Calculated properties

Within HSE06+D3, C2H8MgN2O4S2 (No. 14) is found to have a min. O–1NN distance of 0.974 Å and a first-shell O bond distance (max.) of 0.981 Å.
C6H11Cl3O2 (No. 14) was studied in HSE06+D3, where its min. O–1NN distance equals 0.979 Å and its first-shell O bond distance (max.) equals 0.988 Å.
Within r2SCAN, Ti3VO8 (No. 21) (under biaxial strain of -1.5% in the (100) plane) (remark: doubtful: the cells may be in different spin or electronic states, so their differences needn't come from the stated change) is found to have a min. O–1NN distance of 1.910 Å.
C5H5NO3S (No. 14) was studied in HSE06+D3, where its min. O–1NN distance equals 1.438 Å and its first-shell O bond distance (max.) equals 1.453 Å.
C2N4O4Te3 (No. 15) was studied in HSE06+D3, where its min. O–1NN distance equals 1.226 Å and its first-shell O bond distance (max.) equals 1.242 Å.
Within HSE06+D3, SeO2 (No. 26) (biaxially strained by +1.5% in the (100) plane, cell otherwise fixed) (remark: doubtful: two programs disagree under rev-vdW-DF2) is found to have a min. O–1NN distance of 1.616 Å.
C20H14N2O8 (No. 2) (P = 8 GPa) was studied in r²SCAN+D3(BJ) (remark: doubtful: two programs disagree under rVV10), where its min. O–1NN distance equals 1.047 Å.
Within r2SCAN, Ba2IrO6 (No. 225) (biaxially strained by +4.5% in the (110) plane, cell otherwise fixed) (remark: doubtful) is found to have a min. O–1NN distance of 1.866 Å and a first-shell O bond distance (max.) of 1.878 Å.
Within rev-vdW-DF2, RhSeSO8 (No. 8) is found to have a min. O–1NN distance of 1.425 Å and a first-shell O bond distance (max.) of 1.988 Å.
fergusonite YNbO4 was studied in HSE06, where its min. O–1NN distance equals 1.842 Å and its first-shell O bond distance (max.) equals 1.912 Å.
Sb7O5F11 (No. 5) was studied in PBEsol, where its min. O–1NN distance equals 2.044 Å and its first-shell O bond distance (max.) equals 2.218 Å.
PdO2F5 (No. 1) (P = 1 GPa) was studied in r²SCAN+D3(BJ) (remark: doubtful: two programs disagree under rev-vdW-DF2), where its min. O–1NN distance equals 1.165 Å and its first-shell O bond distance (max.) equals 1.165 Å.